First-principles data

formula & symmetry & case & method & calculated smallest direct gap [eV] \\
\hline
MnReS₄ & P-1, #2 & -0.75% strain applied along the [001] axis & PBE+D3(BJ) & 0.724 \\
YAl₃O₆ & R3, #146 & - & HSE06@PBE & 6.711 \\